Sr4La5In5Ta2O24 [P1] by r²SCAN with spin-orbit coupling, ΔSCF scaled to measurement => position of the A absorption band of Bi³⁺ 3.83 eV